| Formula | Symmetry | Functional | Remark | Highest optical phonon frequency at Γ [cm^-1] |
|---|---|---|---|---|
| monoclinic V$_{2}$Mo$_{2}$O$_{11}$ | C2 | r2SCAN+U | without LO-TO splitting | 1023 |